Q: What does GGA-PBEsol give for CaPt2BP [I4mm] (remark: doubtful: the cell is unstable against strain in DFT)?
A: The C11 is -88.67 GPa, the C12 is 475.0 GPa, the C13 is 118.2 GPa, the C33 is 278.1 GPa and the C44 is 73.50 GPa.

Q: What does rVV10 give for O6SSrTe [R3, no. 146]?
A: The C11 is 24.82 GPa, the C12 is 12.58 GPa, the C13 is 2.16 GPa, the C33 is 17.26 GPa, the C44 is -0.15 GPa and the largest normal-mode wavenumber at the simulation cell's Brillouin-zone center is 1134 cm-1.

Task: estimate the GGA-PBEsol result for Cd3SnTe4 (cadmium tin telluride) [I-42m, no. 121] (remark: doubtful: the cell is unstable against strain in DFT).
Answer: C11 43.19 GPa, C12 34.07 GPa, C13 33.53 GPa, C33 43.91 GPa and C44 -7.78 GPa

Task: estimate the GGA-PBEsol result for Sr3Ta2O8 [R-3m] (remark: doubtful: the cell is unstable against strain in DFT).
Answer: C11 104.8 GPa, C12 47.54 GPa, C13 74.56 GPa, C33 223.6 GPa and C44 -16.39 GPa

Q: What does PET-OMat-S (machine-learned potential) give for SrZnO2 (strontium zinc oxide) [R-3m, no. 166] (remark: doubtful: the cell is unstable against strain in DFT)?
A: The C11 is 131.8 GPa, the C12 is 129.9 GPa, the C13 is 63.75 GPa, the C33 is 196.7 GPa and the C44 is 29.34 GPa.

Q: What does SevenNet-l3i5 (machine-learned potential) give for Y2In2S [R-3m]?
A: The C11 is 66.47 GPa, the C12 is 24.54 GPa, the C13 is 50.20 GPa, the C33 is 127.8 GPa and the C44 is -3.23 GPa.

Q: What does SevenNet-0 (machine-learned potential) give for LaAu2ZnGa2 [P-3m1]?
A: The C11 is 117.6 GPa, the C12 is 91.31 GPa, the C13 is 64.25 GPa, the C33 is 94.00 GPa and the C44 is -17.54 GPa.

Task: estimate the GGA-PBEsol result for Pt3InSb (platinum indium antimonide) [P-6m2, no. 187] (remark: doubtful: the cell is unstable against strain in DFT).
Answer: C11 171.1 GPa, C12 195.2 GPa, C13 100.9 GPa, C33 294.4 GPa and C44 20.23 GPa

Task: estimate the PET-OMAD-S (machine-learned potential) result for KAlSe2 (potassium aluminum selenide) [I-42d, no. 122].
Answer: C11 65.92 GPa, C12 23.00 GPa, C13 19.49 GPa, C33 21.35 GPa, C44 13.91 GPa and largest normal-mode wavenumber at the simulation cell's Brillouin-zone center 373.2 cm-1

Q: What does SevenNet-0 (machine-learned potential) give for Ba3P2Se8 [R-3m]?
A: The C11 is 22.12 GPa, the C12 is 38.77 GPa, the C13 is 10.10 GPa, the C33 is 27.87 GPa and the C44 is 3.66 GPa.

Q: What does PET-OMat-S (machine-learned potential) give for Cd2PbS2Te [P3m1, no. 156]?
A: The C11 is 47.45 GPa, the C12 is 34.52 GPa, the C13 is 29.57 GPa, the C33 is 60.55 GPa and the C44 is -3.33 GPa.

Task: estimate the LDA result for KAlS2 [P-4m2] (remark: doubtful: the cell is unstable against strain in DFT).
Answer: C11 87.89 GPa, C12 7.56 GPa, C13 31.75 GPa, C33 102.4 GPa and C44 -26.13 GPa